First-principles data

| compound | space group | case | functional | result |
|---|---|---|---|---|
| rhombohedral Pb₇Se₃Te₄ | R3̄m | R-3m order with 14% unlike pairs | MACE-MPA-0 (machine-learned potential) | volume 33 A^3/atom |
| rhombohedral AuInSe₂ | R3̄m | - | hybrid DFT (HSE06) | calculated lowest direct band-gap energy E_dir 1.059 eV |
| tetragonal Y₃Ru₂Au | P4/mmm | - | hybrid DFT (HSE06) | volume 21 A^3/atom |
| tetragonal MgLuAg₂ | P4/mmm | - | SG4 | formation energy from the elements -0.2 eV/atom |
| tetragonal CdPb₄SSe₄ | I4/m | on the lattice of MgPb4SSe4 | DFT-PBEsol | directional harmonic mean hole mass ⟨1/m_h*⟩⁻¹ 0.233 m0 |
| PbSiP2 | I-42d | - | DFT (LDA) | DOS within ~0.2 eV of E_F 0.029 states/eV per atom |
| cubic Hf₂Pt₆C | Fm3̄m | on the lattice of Hf2Rh6C | DFT (LDA) | DOS within ~0.2 eV of E_F 0.707 states/eV per atom |
| orthorhombic NaCuIn₂Se₄ | Aem2 | - | SevenNet-0+D3(BJ) (machine-learned potential) | volume 27 A^3/atom |
| tetragonal MnFe₃Ga₄ | P4/mmm | on the lattice of MnFe3Al4 | DFT-PBEsol | DOS within ~0.2 eV of E_F 0.965 states/eV per atom; electron spin polarization in an energy window around E_F -64.50 %; largest local spin magnetic moment μ_spin 2.199 Bohr magnetons; magnetocrystalline anisotropy energy (positive for an easy axis) 0.043 meV per atom; magnetocrystalline anisotropy energy density (positive for an easy axis) 0.580 MJ/m³; orbital magnetic moment of the most magnetic element 0.036 Bohr magnetons |
| tetragonal Cs₂HI | P4/mbm | +1% biaxial strain in the (001) plane | DFT (r2SCAN) | lattice parameter a 8.980 Å; lattice constant c 4.346 Å; mass density 3.731 g cm⁻³; mean NN distance 3.318 Å; shortest H nearest-neighbour distance 3.102 Å; longest H bond length in the first coordination shell 3.102 Å |
| monoclinic Al₆Sb₅As | Cm | - | PET-MAD-S 1.6 (machine-learned potential) | wavenumber of the lowest-lying optical phonon at the Brillouin zone centre (negative if imaginary) 50.09 cm-1 |
| monoclinic BaYLiTe₃ | P2₁/m | - | hybrid DFT (HSE06) | formation energy from the elements -1.7 eV/atom |
| cubic Ru₇Co | Fm3̄m | - | DFT-PBEsol | DOS within ~0.2 eV of E_F 1.052 states/eV per atom |
| rhombohedral BaSrLa₂CoTe₂O₁₂ | R3 | - | PBEsol+DMFT | largest lasting magnetic moment of any d shell in the paramagnetic regime 2.857 Bohr magnetons; max. instantaneous d moment 2.886 Bohr magnetons |
| cubic IrGa₂ | Fm3̄m | - | DFT (r2SCAN) | DOS within ~0.2 eV of E_F 0.413 states/eV per atom; average Fermi velocity 9.029 10⁵ m/s |
| BaSrCa4P2Bi2 | P4mm | P4mm order with 100% unlike pairs | hybrid DFT (HSE06) | calculated band gap 1.6 eV |